Computed values

crystal & space group & theory & density of electronic states g(E) within roughly 0.4 eV on either side of the Fermi level [states/eV per atom] \\
\hline
Ta$_{3}$NbAl$_{12}$ & Im$\bar{3}$m, no. 229 & DFT-PBEsol & 0.556 \\